Computed values

DFT-r2SCAN predicts that LaAgNb2O7 (I-4m2) has a field gradient Vzz (Nb) of -4.18 ×10²¹ V/m², a field gradient's asymmetry (Nb) of 0.08, a quadrupole coupling size (Nb) of 32.4 MHz and a highest NQR line (Nb) of 5.39 MHz.
DFT-r2SCAN predicts that MgZrPt2Bi2 (I-42d) has an electrons per atom (filled shells, Bi 6p) of 3.7 and a band centre from the Fermi level (filled shells, Bi 6p) of -3.69 eV.
DFT-r2SCAN gives Sr3Ge2O7 (I4/mmm) a mean electron mass of 0.39 m_e.
DFT-r2SCAN gives Y4RuGa12 (Im-3m) a mean Bader charge (Y) of 1.56 e, a mean Bader charge (Ru) of -0.88 e and a mean Bader charge (Ga) of -0.45 e.
DFT-r2SCAN predicts that Sc6Te2S (C2/m) has a states at the Fermi level per eV per atom of its element (Sc 3d) of 0.92, a states at the Fermi level per eV per atom of its element (Te 5s) of 0.008, a states at the Fermi level per eV per atom of its element (Te 5p) of 0.056 and a states at the Fermi level per eV per atom of its element (S 3p) of 0.042.
DFT-r2SCAN predicts that Ca2AgZn16 (R3m) has a colour CIELAB (L*) of 86, a colour CIELAB (a*) of 0.00, a colour CIELAB (b*) of -3 and a colour CIELAB (C*) of 3.
DFT-r2SCAN predicts that Nb2CrRh9 (P4/mmm) has a volume of 14.2 Å³/atom.
r2SCAN+U gives Na2FeGeF6 (P1) a theoretical band gap of 3.28 eV.